First-principles data

## beta-Si3N4, defect pair of substitutional Al on the Si site and substitutional C on the N site, charge +1, spin 1/2, on the N site with 3 Si at a mean 1.73 Å, about C1 symmetry, nucleus: N with 3 Si at 1.73 to 1.74 Å, 2.79 Å from the atom with the most spin
DD-PBE0 on HSE06 geometries results
a_iso(¹⁴N): 9.49 MHz
nitrogen-14 anisotropic hyperfine parameter (A∥ − a)/2: 3.50 MHz
CQ(¹⁴N): -2.07 MHz
net unpaired spin inside the atomic Voronoi polyhedron: 0.063 electrons

## 4H-SiC in P63mc, #186, defect pair of substitutional As on the Si site and N in an interstitial position, 4H polytype, charge +1, spin 1/2, on the quasi-cubic site of Si, about C1 symmetry, nucleus: N with 1 C at 1.35 Å and 2 Si at 1.70 to 1.72 Å, part of the defect, 1.35 Å from the atom with the most spin
DD-PBE0 on HSE06 geometries results
a_iso(¹⁴N): -2.23 MHz
nitrogen-14 anisotropic hyperfine parameter (A∥ − a)/2: 5.05 MHz
CQ(¹⁴N): -3.38 MHz
net unpaired spin inside the atomic Voronoi polyhedron: 0.080 electrons

## GaN, substitutional P on the N site, charge +1, spin 1/2, about C1 symmetry, nucleus: N with 4 Ga at 1.93 to 1.97 Å, 3.2 Å from the atom with the most spin
DD-PBE0 on HSE06 geometries results
a_iso(¹⁴N): 5.68 MHz
nitrogen-14 anisotropic hyperfine parameter (A∥ − a)/2: 4.66 MHz
net unpaired spin inside the atomic Voronoi polyhedron: 0.087 electrons

## cassiterite (SnO2), substitutional N on the O site, charge +2, spin 1/2, about C1 symmetry, nucleus: N with 1 O at 1.40 Å and 2 Sn at 2.06 to 2.25 Å, part of the defect and with the most spin
r²SCAN on HSE06 geometries results
remark: this charge is never the stable one; in a test radical the isotropic part was over 25% off the all-electron value
a_iso(¹⁴N): 68.4 MHz
nitrogen-14 anisotropic hyperfine parameter (A∥ − a)/2: 41.4 MHz

## low quartz (SiO2), defect pair of substitutional B on the Si site and substitutional N on the O site, charge 0, spin 1, about C1 symmetry, nucleus: N with 1 B at 1.63 Å and 1 Si at 1.78 Å, part of the defect and with the most spin
r²SCAN on HSE06 geometries results
remark: the ground state is unsure; HSE06, which gave the structure, may spread the hole too far; in a test radical the isotropic part was over 25% off the all-electron value
a_iso(¹⁴N): 49.6 MHz
nitrogen-14 anisotropic hyperfine parameter (A∥ − a)/2: -21.4 MHz

## AlN, defect pair of H in an interstitial position and a native N interstitial, charge -1, spin 1/2, about Cs symmetry, nucleus: N with 1 H at 1.01 Å and 3 Al at 1.78 to 1.95 Å, part of the defect, 2.0 Å from the atom with the most spin
r²SCAN on HSE06 geometries results
remark: this charge is never the stable one; in a test radical the isotropic part was over 25% off the all-electron value
a_iso(¹⁴N): 111 MHz
nitrogen-14 anisotropic hyperfine parameter (A∥ − a)/2: 9.09 MHz

## ZnO, defect pair of substitutional N on the O site and a Zn vacancy defect, charge -2, spin 1/2, about Cs symmetry, nucleus: N with 3 Zn at 1.90 to 1.91 Å, part of the defect and with the most spin
PBEsol on HSE06 geometries results
a_iso(¹⁴N): 28.0 MHz
nitrogen-14 anisotropic hyperfine parameter (A∥ − a)/2: 35.6 MHz
CQ(¹⁴N): 4.32 MHz
net unpaired spin inside the atomic Voronoi polyhedron: 0.820 electrons

## Si2N2O in Cmc21, Sn on Si's site, charge -1, spin 1/2, about C1 symmetry, nucleus: N with 2 Si at 1.68 to 1.69 Å and 1 Sn at 2.11 Å, 2.11 Å from the atom with the most spin
DD-PBE0 on HSE06 geometries results
remark: this charge is never the stable one
a_iso(¹⁴N): 6.68 MHz
nitrogen-14 anisotropic hyperfine parameter (A∥ − a)/2: 0.65 MHz
CQ(¹⁴N): -2.22 MHz
net unpaired spin inside the atomic Voronoi polyhedron: 0.012 electrons